Calculated properties

Q: What does HSE06 ΔSCF on r2SCAN+rVV10 geometries give for an N atom (bonded to 2 C and Zr, and to Hf of the surface) of intact adsorbed ZrCp(NMe2)3 on hydroxylated monoclinic HfO2(-111), with 2.3 terminal OH and 2.3 bridging OH per nm² (coverage 0.76 per nm²) (remark: not checked against measurements)?
A: The core-level N 1s binding-energy shift (relative to N bonded to 2 C and Zr in gaseous ZrCp(NMe2)3, a mean over 3 such atoms) is 0.39 eV.